First-principles data

Compound & Space group & Theory & Remark & Formation energy per atom [eV atom⁻¹] \\
\hline
YAl3Si2O10 & Pnn2 & r2SCAN+rVV10 & - & -3.23 \\
Ni$_{5}$AgSn$_{2}$ & Amm2 & optB88-vdW & doubtful: it includes the strain energy of another functional's geometry & 0.05 \\
SnPbGe2 & Pmc21 & HSE06 & - & 0.17 \\
TiPtGe & P6$_{3}$/mmc & PET-OMAD-S (machine-learned potential) & - & -0.79 \\
Rb$_{3}$K$_{3}$Hg$_{3}$TeSe$_{2}$ & Imm2 & GGA-PBEsol & - & -0.73 \\
Hf$_{2}$AuNi & Amm2 & r2SCAN+rVV10 & - & -0.46 \\
In$_{2}$PBi & P3m1 & HSE06 & doubtful: it includes the strain energy of another functional's geometry & -0.09 \\
MoHgInF$_{6}$ & P312 & GGA-PBEsol & - & -1.94 \\
ZrTiB$_{4}$ & Immm & MS-B86bl & - & -1.01 \\
ZnNi$_{2}$Ga & P4/mmm & PET-OMat-S (machine-learned potential) & - & -0.32 \\
ScInCdSe$_{3}$ & Cmcm & HSE06 & - & -1.06 \\
IrCo$_{3}$Si$_{4}$ & R3 & r²SCAN & - & -0.51 \\
NbW3CN3 & P3m1 & r2SCAN+D3(BJ)-ATM & - & -0.45 \\
Ge3S2Se & Cmcm & r²SCAN & - & -0.15 \\
SrCrF$_{6}$ & R$\bar{3}$m & r²SCAN & - & -3.35 \\
In$_{4}$PBi$_{2}$Sb & P$\bar{4}$m2 & r2SCAN+D4 & - & -0.12 \\